Task: estimate the r²SCAN+rVV10 result for monoclinic TaSb2(10-1) deposited on rhombohedral YOF(0001).
Answer: minimum atom–atom distance between film and substrate 3.02 angstrom and interface dipole barrier -0.03 eV

Q: What does r²SCAN+rVV10 give for P6/mmm BaAg5(11-21) on Cmc21 Si2N2O(110)?
A: The minimum atom–atom distance between film and substrate is 2.18 angstrom and the interface dipole barrier is -1.93 eV.

Task: estimate the r²SCAN+rVV10 result for fcc Ag(100) deposited on tetragonal Si3Ge(210) [diamond structure (310)].
Answer: minimum atom–atom distance between film and substrate 2.52 angstrom and interface dipole barrier -0.54 eV

Q: What does r²SCAN+rVV10 give for tetragonal MoSi2(001) deposited on monoclinic HfO2(10-1)?
A: The minimum atom–atom distance between film and substrate is 1.65 angstrom and the interface dipole barrier is 0.98 eV.

Task: estimate the r²SCAN+rVV10 result for I4/mmm HfH2(112) on Pnna GeAsSe(001).
Answer: minimum atom–atom distance between film and substrate 2.61 angstrom and interface dipole barrier -1.36 eV

Q: What does r²SCAN+rVV10 give for fluorite-type NiSi2(110) deposited on tetragonal CuGaS2(110)?
A: The minimum atom–atom distance between film and substrate is 2.34 angstrom and the interface dipole barrier is -0.22 eV.

Task: estimate the r²SCAN+rVV10 result for L12 VRh3(110) deposited on perovskite YScO3(100).
Answer: minimum atom–atom distance between film and substrate 1.81 angstrom and interface dipole barrier 0.99 eV

Task: estimate the r²SCAN+rVV10 result for γ′-Cu3Al(100) deposited on rhombohedral CsICl2(11-20).
Answer: minimum atom–atom distance between film and substrate 2.23 angstrom and interface dipole barrier 0.08 eV

Q: What does r²SCAN+rVV10 give for CsCl-type PrHg(110) deposited on rhombohedral MgTiO3(01-12)?
A: The minimum atom–atom distance between film and substrate is 2.34 angstrom and the interface dipole barrier is 0.36 eV.

Q: What does r²SCAN+rVV10 give for hexagonal Pr(0001) deposited on tetragonal BaCu2O2(100)?
A: The minimum atom–atom distance between film and substrate is 2.35 angstrom and the interface dipole barrier is 1.36 eV.

Task: estimate the r²SCAN+rVV10 result for orthorhombic CrB(111) deposited on cubic ZnS(110).
Answer: minimum atom–atom distance between film and substrate 1.87 angstrom and interface dipole barrier 0.82 eV

Q: What does r²SCAN+rVV10 give for tetragonal AlGaAs2(001) [zincblende (100)] deposited on chalcopyrite MgGeP2(001)?
A: The minimum atom–atom distance between film and substrate is 2.34 angstrom.